Computed values

compound	space group	case	theory	remark	result
KO	P-62m, no. 189	N$_{O}$ (site 1 of 2), 1 of 18 replaced	revPBE	-	net spin moment of the cell 1 μB; largest spin moment on one atom 0.606 μB
AlGa$_2$N$_3$	P3m1, no. 156	C$_{N}$ (next to 3 Al and 1 Ga), 1 of 12 replaced	PBE+D3	doubtful: the moment doesn't fit the electron count, so bands are partly filled on this k-mesh	net spin moment of the cell 0.548 μB; largest spin moment on one atom 0.100 μB
ordered Ga$_{0.5}$Al$_{1.5}$O$_3$	R-3, no. 148	neutral V$_{Al}$ (site 1 of 2), 40-atom simulation cell	DFT (PBE)	-	net spin moment of the cell 3 μB; largest spin moment on one atom 0.265 μB
ordered Ga$_{0.25}$Al$_{0.75}$N	Pm, no. 6	C$_{N}$ (site 1 of 4), 1 of 16 replaced	DFT (PBE)	-	net spin moment of the cell 0.999 μB; largest spin moment on one atom 0.282 μB
GaAl$_5$N$_6$	P31m, no. 157	Cd$_{Al}$ (site 2 of 2), with 6.67% cadmium	HSE06 hybrid DFT	doubtful	net spin moment of the cell 1 μB
GeSi5N8	Pm	C substituting for N (site 6 of 8), 1 in 24	r²SCAN+rVV10	-	net spin moment of the cell 1 μB; largest spin moment on one atom 0.411 μB
TiMg$_2$SiO$_6$	R3, no. 146	neutral Mg$_{Ti}$, 40-atom simulation cell	DFT (PBEsol)	-	net spin moment of the cell 1.999 μB; largest spin moment on one atom 0.201 μB
alpha-cristobalite-like CO$_2$	P4$_1$2$_1$2, no. 92	Sb$_{C}$, with 12.5% antimony	DFT-LDA	-	net spin moment of the cell 1 μB; largest spin moment on one atom 0.422 μB
GeSi2N4	Pm	neutral N vacancy (site 5 of 8), 28-atom cell	r2SCAN meta-GGA	doubtful	net spin moment of the cell 0.500 μB; largest spin moment on one atom 0.133 μB
spherocobaltite (CoCO$_3$)	-	neutral V$_{O}$, 40-atom simulation cell	DFT (PBE)	-	net spin moment of the cell 0.000 μB; largest spin moment on one atom 2.480 μB
cubic ZnS	-	neutral H$_{i}$, 32-atom simulation cell	DFT (PBE)	-	net spin moment of the cell 0.926 μB; largest spin moment on one atom 0.191 μB
NaBiS2	R-3m	As substituting for S, 1 in 14	DFT (PBEsol)	doubtful: the moment doesn't fit the electron count, so bands are partly filled on this k-mesh	net spin moment of the cell 0.621 μB; largest spin moment on one atom 0.104 μB
rutile MgF$_2$	P4$_2$/mnm, no. 136	Sb$_{Mg}$, +1.5% (001) epitaxial strain, dopant fraction 1/8	DFT (PBE)	-	net spin moment of the cell 1 μB; largest spin moment on one atom 0.361 μB
ordered Al$_{0.5}$Ga$_{0.5}$P	P-4m2, no. 115	neutral V$_{Al}$, 32-atom simulation cell	DFT (PBE)	doubtful: the moment doesn't fit the electron count, so bands are partly filled on this k-mesh	net spin moment of the cell 1.889 μB; largest spin moment on one atom 0.364 μB
Mg2SSe	R-3m	neutral Mg vacancy, 28-atom cell	PW91	doubtful	net spin moment of the cell 0.152 μB; largest spin moment on one atom 0.027 μB
TiSrGeO$_5$	P2$_1$/c, no. 14	neutral V$_{Sr}$, 32-atom simulation cell	RPBE	doubtful	net spin moment of the cell 2 μB